Simulation summary

## heterostructure of monolayer PtSe2 on polar monolayer CuBiP2Se6, polar layer strained to fit √3×√3 on 1×1 cells rotated by 30°, upon reversing its dipole from pointing away from PtSe2 to pointing toward it
r2SCAN+rVV10 results
remark: not checked against measurements
ΔE/A: -0.41 meV/Å^2
change in the electric potential rise from the lower to the upper vacuum region: 0.512 V
change in the atom-averaged electrostatic potential difference V(PtSe2) − V(polar layer): 0.213 V

## pristine wurtzite ZnO(10-10), surface O atom (bonded to H and 3 Zn; level with the adsorbate-free surface's top heavy atom) beside reacted acetic acid (split into C2H3O2 (on Zn) and H (on O)), adsorbate coverage of 0.75 per nm²
HSE06 ΔSCF on r2SCAN+rVV10 geometries results
remark: other products may be lower
BE(O 1s) relative to E_vac of the surface prior to adsorption (single-line experimental calibration): 537.59 eV
O 1s relative binding energy (substrate line set to zero): 2.22 eV

## α-cristobalite SiO2(101) with 4.9 single silanols per nm², reaction O-InMe2* → O-In(CH2)* + CH4 (hydrogen transfer between ligands; following O-H* + InMe3 → O-InMe2* + CH4; the grafted In is bonded to one O and one OH of the surface), 1.63 nm² cell
ωB97M-V//r2SCAN+rVV10 results
remark: not checked against measurements; other bonds change too
energy change of reaction, final state = separated products: -0.01 eV

## MgCp2 adsorbed on bare In0.5Ga0.5As(110), molecular adsorption, coverage 0.69 nm⁻²
ωB97M-V//r2SCAN+rVV10 results
remark: the same calculation in r2SCAN+rVV10 missed its lab check; partly dissociated, with a bond stretched by over 18%; the alloy is an ordered stand-in
adsorption energy, defined as E(adsorbate/surface) − E(surface) − E(free adsorbate): -1.14 eV